Simulation summary

Calculations on an N dangling bond (backed by two Si) near the interface of Si3N4 on the polar faces of GaN (2.7 Å into the amorphous Si3N4 from interface 1, the Ga face, (0001), of GaN against Si3N4) with HSE06 (remark: one site in one model; the carrier is trapped on other atoms nearby; this method missed its lab check) yield a (0/-1) charge transition level above the VBM of GaN of 1.14 eV.
Calculations on a Ga atom (bonded to 6 O; 3.85 Å from the defect) at an O vacancy holding one H (charge +1; as H on metal; the missing O was bonded to 1 In and 2 Ga; nearest metals Ga at 1.7 Å, In at 2.2 Å, Ga at 2.8 Å, Ga at 3.0 Å and Ga at 3.3 Å) in amorphous In-Ga oxide (In:Ga = 1:5) with r2SCAN (remark: not checked against measurements; a learned potential made the glass; includes a lasting rearrangement of the glass; without the cell's charged background, about 0.2 eV higher per unit of positive charge; with the core hole its sign may differ) yield an initial-state Ga 1s core-level binding energy shift relative to the Ga average in the defect-free film of -0.21 eV and a Ga 1s binding energy shift without final-state effects, relative to the same atom in the absence of the defect of 0.05 eV.
With LAK on r2SCAN geometries, we obtain for a Zn atom (bonded to 4 O; 3.38 Å from the defect) at an O vacancy with one H 3.4 Å away (charge -1; as H on metal; the missing O was bonded to 1 Ga and 2 Zn; the metals nearest to the vacant site are Zn at 1.6 Å, Zn at 1.7 Å, Zn at 2.1 Å, Zn at 2.2 Å and Zn at 3.3 Å) in In-Ga-Zn oxide (amorphous, 1:1:4 metal atomic ratio) (remark: such values missed their lab check; a learned potential made the glass; it may ionize in a larger cell; metals trap two of the electrons, and in HSE06 such forms are almost never as stable as charge +1; includes a lasting rearrangement of the glass) a ⁶⁷Zn NQCC (C_Q) of 18.6 MHz.
Calculations on a Si vacancy near the interface of Si2N2O on Si(001) (5.0 Å into the Si from interface 2, at a site bonded to 4 Si, Fermi level at the VBM of Si, against Si) with r2SCAN (remark: one site in one model; not checked against measurements) yield a formation energy of the defect with charge q = 0 of 3.17 eV.